{"compound": "Pt", "space_group": "Fm-3m", "system": "neutral Pt vacancy, 27-atom cell, from the pure elements", "method": "GFN1-xTB (tight binding)", "energy of formation [eV]": -0.34, "observed": "Pt (Fm-3m): vacancy formation energy 1.4 eV (quenched-in resistivity)"}
{"compound": "L12 Ir3Ta", "space_group": "Pm-3m", "system": "neutral vacant Ir site (Va_Ir), 32-atom cell, Ir-rich", "method": "PBEsol", "energy of formation [eV]": 3.52}
{"compound": "TaW3Si8", "space_group": "P4/mmm", "system": "neutral Si vacancy (next to 5 Si, 2 Ta and 3 W), 24-atom cell, from the pure elements", "method": "r2SCAN", "energy of formation [eV]": 2.79}
{"compound": "tetratantalum hafnium pentacarbide", "space_group": "C2/m", "system": "neutral H in an interstitial position (H_i), 30-atom cell, from the pure elements", "method": "PBEsol", "energy of formation [eV]": 1.72}